Computed values

With r2SCAN+rVV10, we obtain for initially clean Ir(111) after adsorption of 11.8 Br atoms per nm² (simulation cell with a 0.76 nm² cross-section parallel to the surface) (remark: a rebuilt layer, which a real surface needn't reach; from a provisional projection) a mean ICOHP of the intact back bonds to Ir before the modification (surface Ir bonded to 1 Br of the added atoms) of -1.53 eV and a mean ICOHP of the intact back bonds to Ir after the modification (surface Ir bonded to 1 Br of the added atoms) of -1.51 eV.